Simulation summary

At the rev-vdW-DF2 level, H absorbed interstitially below the ferromagnetic Ni(111) surface (14.7 H/nm² adlayer (7 per cell), weakest-bound atom placed in its most stable position at most 2.15 Å beneath the surface, all others adsorbed) shows a max. host atom displacement (combined effect of all H in the cell) of 0.11 angstrom and a substrate deformation energy per supercell caused by all its H atoms of 0.17 eV.
At the rev-vdW-DF2 level, the transition state for diffusion of S into the Pd(111) surface (1.7 S atoms/nm², between its most stable site on the surface and that up to 2.15 Å deep) shows a largest atomic displacement in the host lattice of 1.93 angstrom and an elastic strain energy stored in the host lattice of 2.39 eV.
At the rev-vdW-DF2 level, C absorbed interstitially just beneath the NiSi(010) surface with Ni/Si termination (cell axes with b < a < c, 1.7 C/nm², most stable site within the top 2.15 Å) (remark: a host atom moved far off its site) shows a largest atomic displacement in the host lattice of 1.47 angstrom and an elastic strain energy stored in the host lattice of 1.05 eV.
At the rev-vdW-DF2 level, B at a subsurface interstitial site of Si-terminated tetragonal WSi$_2$(112) (1.2 × 10¹⁴ B atoms/cm², most stable position in the 2.15–4.3 Å depth range) shows a largest atomic displacement in the host lattice of 0.44 angstrom and an elastic strain energy stored in the host lattice of 1.46 eV.